Calculated properties

PBEsol ΔSCF on r2SCAN+rVV10 geometries run on amorphous HfO₂ with a surface OH density of 6.7 nm⁻², C atom (bonded to 2 H and O, and to O of the surface) of intact adsorbed HCHO, at a coverage of 0.84/nm² (remark: not checked against measurements; one small patch, and a learned potential made the glass; at best metastable, as a reacted form is lower; a bond of the surface opens) finished: C 1s binding energy shift relative to C bonded to 2 H and O in gas-phase HCHO = -1.63 eV
PBEsol ΔSCF on r2SCAN+rVV10 geometries run on α-cristobalite SiO₂(101) with 4.9 Q³ silanols/nm², C atom (in C10H10LaO3; bonded to H, 2 C and La; C-C 1.42 to 1.51 Å, C-La 2.68 Å) of the adsorbed product of the step O-La(C5H5)2* + O3 → O-La(C5H5)(C5H5O3)* (earlier: LaCp3 binds at O-H and loses Cp as CpH), at a coverage of 0.61/nm² (remark: not checked against measurements; the product may have lower forms) finished: core-level C 1s binding-energy shift (relative to C bonded to H, 2 C and La in gaseous LaCp3) = -1.09 eV